trigonal Cd$_2$PI (space group P3m1, #156), V$_{\mathrm{Cd}}^{0}$ (4-fold site), 36-atom simulation cell, with respect to the elemental phases by DFT (LDA) (remark: doubtful: it includes the strain energy of another functional's geometry) → formation energy 1.08 eV